First-principles data

Ge2VF8 in P-1 was studied in r²SCAN+U+rVV10, where its F 2p PDOS per atom integrated over occupied states equals 5.5 and its centre of gravity of the occupied F 2p states with respect to the top of the valence band equals -4.16 eV.

Within r²SCAN+rVV10, Cl6K2RbSb in R3, no. 146 is found to have a Sb 5p PDOS per atom integrated over occupied states of 1.9, a Cl 3p PDOS per atom integrated over occupied states of 5.6 and a centre of gravity of the occupied Cl 3p states with respect to the top of the valence band of -1.94 eV.

As4HfNi2Pd2TiZr in Pm, no. 6 was studied in r2SCAN, where its Hf 5d PDOS per atom integrated over occupied states equals 3.1, its occupied Hf 5d band center relative to the Fermi level equals -3.40 eV, its Zr 4d PDOS per atom integrated over occupied states equals 3.1, its occupied Zr 4d band center relative to the Fermi level equals -3.03 eV, its Ti 3d PDOS per atom integrated over occupied states equals 2.9 and its occupied Ti 3d band center relative to the Fermi level equals -2.33 eV.

KO4RbRu in P2_1/m, no. 11 was studied in r2SCAN, where its O 2p PDOS per atom integrated over occupied states equals 4.8 and its centre of gravity of the occupied O 2p states with respect to the top of the valence band equals -3.68 eV.

B2Co5Sc2Si in P4/mbm, no. 127 was studied in r2SCAN, where its B 2p PDOS per atom integrated over occupied states equals 2.7 and its occupied B 2p band center relative to the Fermi level equals -4.24 eV.

C14H16N2S in P-1 was studied in r²SCAN+rVV10, where its C 2p PDOS per atom integrated over occupied states equals 2.8, its centre of gravity of the occupied C 2p states with respect to the top of the valence band equals -5.26 eV, its H 1s PDOS per atom integrated over occupied states equals 0.7, its centre of gravity of the occupied H 1s states with respect to the top of the valence band equals -6.26 eV, its N 2p PDOS per atom integrated over occupied states equals 3.9 and its centre of gravity of the occupied N 2p states with respect to the top of the valence band equals -5.25 eV.

AgGe2InO6 in C2/c, no. 15 was studied in r2SCAN, where its Ge 4s PDOS per atom integrated over occupied states equals 0.6, its centre of gravity of the occupied Ge 4s states with respect to the top of the valence band equals -8.80 eV, its Ge 4p PDOS per atom integrated over occupied states equals 1.0, its centre of gravity of the occupied Ge 4p states with respect to the top of the valence band equals -5.60 eV, its O 2p PDOS per atom integrated over occupied states equals 5.0 and its centre of gravity of the occupied O 2p states with respect to the top of the valence band equals -4.00 eV.

Within r²SCAN+rVV10, AgCl8Cs3Hg2 in P-3m1, no. 164 is found to have a Cs 5p PDOS per atom integrated over occupied states of 6.0, a centre of gravity of the occupied Cs 5p states with respect to the top of the valence band of -7.07 eV, an Ag 4d PDOS per atom integrated over occupied states of 9.9, a centre of gravity of the occupied Ag 4d states with respect to the top of the valence band of -1.94 eV, a Hg 5d PDOS per atom integrated over occupied states of 10 and a centre of gravity of the occupied Hg 5d states with respect to the top of the valence band of -5.97 eV.